{"formula": "the aqueous conversion of [Zn(C4H4O5)(H2O)5] (octahedral, singlet, ligand bound by 1 carboxyl O, protonated at alcohol O) to [Zn(C4H4O5)(H2O)3] (octahedral, singlet, ligand bound by 1 alcohol OH and 2 carboxyl O, protonated at coordinated alcohol O)", "case": "balanced by liquid water; ligand, in any protonation state: L-malate", "xc": "ωB97M-V/SMD//B3LYP-D4 with 12 explicit outer waters and a learned potential's vibrations", "remark": "not checked against measurements; unsure by about 10 kJ/mol", "ΔG°(25 °C) [kJ mol⁻¹]": 16.0}
{"formula": "amorphous Si3N4, surface groups: 4.3 NH2/nm² + 4.3 NH/nm²", "case": "reaction Mo(CO)6 → MoC6O6(NH2)* (in which the surface's Si-N bond parts, with what it took from the surface in brackets) at a full inhibitor layer of pivalic acid (bound by tBuCOOH + NH2* → C5H9O2* + NH3; 3.4 per nm²), supercell area 1.16 nm², p_gas = 10 Pa", "xc": "transition-state theory on ωB97M-V//r2SCAN+rVV10", "remark": "not checked against measurements; from a constrained structure, not a true saddle; its edge-sharing tetrahedra may be unusually reactive; one patch of a glass that a learned potential made; the slab has a lower form; with estimated vibrations", "log10 of the rate constant from the adsorbed state in s⁻¹ at 250 °C": -36.5}
{"formula": "tetragonal (P42/nmc) Hf0.5Zr0.5O2:Co with Co at a cation-site fraction of 6.25% and compensating V_O at an O-site fraction of 3.12%", "case": "zero stress, one Hf15Zr15Co2O62 special quasirandom structure (SQS)", "xc": "PBEsol", "remark": "not checked against measurements", "shortest edge length of the pseudo-cubic unit cell [angstrom]": 5.056, "middle pseudocubic lattice parameter [angstrom]": 5.062, "largest pseudocubic lattice parameter [angstrom]": 5.140}
{"formula": "individual ruthenium atom adsorbed on the (110) surface of tantalum under an equibiaxial compressive strain of 3%", "xc": "PBEsol", "remark": "not checked against measurements", "adatom migration barrier for hopping in the most favorable direction [eV]": 0.616}
{"formula": "the gas-phase ligand exchange Pt(CH3)2(cod) + BH3 → PtH(CH3)(cod) + BH2CH3", "case": "cod: 1,5-cyclooctadiene", "xc": "transition-state theory with Eckart tunneling on PW6B95-D3(BJ)//ωB97X-D3(BJ)", "remark": "not checked against measurements; overstated, as the saddle lies below the reactants", "common logarithm of the high-pressure limiting rate coefficient in cm³ molecule⁻¹ s⁻¹ at 100 °C": -12.0, "common logarithm of the high-pressure limiting rate coefficient in cm³ molecule⁻¹ s⁻¹ at 200 °C": -12.3, "common logarithm of the high-pressure limiting rate coefficient in cm³ molecule⁻¹ s⁻¹ at 300 °C": -12.5, "common logarithm of the high-pressure limiting rate coefficient in cm³ molecule⁻¹ s⁻¹ at 400 °C": -12.7}
{"formula": "α-quartz SiO2", "sg": "P3221", "case": "B on Si's site, net spin 2 μB at charge +1 and 1 μB at charge 0, in a metastable form at charge +1", "xc": "HISS", "remark": "the same atoms are lower as another defect; such values missed their lab check", "ħω_eff, charge state q = +1, along the +1/0 configuration coordinate [meV]": 38, "ΔE_rel at q = 0, initial geometry q = +1 [eV]": 1.94, "Huang–Rhys factor in charge state 0, starting from the geometry of charge state +1": 49, "ħω_eff, charge state q = 0, along the +1/0 configuration coordinate [meV]": 35}
{"formula": "reaction Mo(N(CH3)2)4* → Mo(N(CH3)2)3* + N(CH3)2* on Si-terminated tetragonal MoSi2(112) precovered with 6.1 Cl per nm²", "case": "1.65 nm² surface supercell", "xc": "rev-vdW-DF2", "remark": "this method missed its lab check on clean surfaces' barriers; the surface itself rearranges; the layer rearranges into a higher form than its reference, and a lower one may exist; the search may have missed a lower arrangement of the layer; may include a further rebuilding of the surface; any barrier to entering the layer is left out", "Ea,app (from the gas-phase reactant) [eV]": 0.04}
{"formula": "amorphous In-Ga-Zn oxide (In:Ga:Zn = 1:3:2)", "case": "O atom (bonded to 1 In and 2 Ga at 1.84 to 2.21 Å), defect-free, quenched sample 4", "xc": "r2SCAN", "remark": "such values missed their lab check; a learned potential made the glass", "nuclear quadrupole coupling constant C_Q of ¹⁷O [MHz]": 5.37, "EFG asymmetry parameter η": 0.52}